1. Al2Fe3Si in #123: HSE12 N(E) within ~0.2 eV of EF 0.195 states/eV per atom, electron spin polarization in an energy window around EF -20.54 %, largest local spin magnetic moment μ_spin 3.137 μB